Simulation summary

With DFT (PBEsol), we obtain for Sr2ZnTeO6 (Fm-3m) an atomic volume of 12.5 Å^3/atom.
With DFT (PBEsol), we obtain for the Pb(Mg) defect (site 2 of 3) in MgSi (P-1, triclinic) (1 in 18) a unit-cell parameter a of 4.337 Å, a unit-cell parameter b of 6.352 Å, a unit cell dimension c of 8.902 Å, an avg. dopant–NN distance (6 neighbors) of 3.001 Å and a change in average atomic volume of 2.022 %.
Calculations on RuRhAl2 (P4/mmm) with DFT (PBEsol) yield an atomic volume of 13.1 Å^3/atom.
Calculations on ZnCdSe2 (P3m1, trigonal) with DFT (PBEsol) yield an atomic volume of 25.2 Å^3/atom.